At the PET-OMat-S (machine-learned potential) level, Ti2NbCN2 (No. 107) shows a volume of 10 Å³/atom.
At the DFT-PBEsol level, ordered AlP0.8Sb0.2 (No. 82) shows a volume of 22 Å³/atom.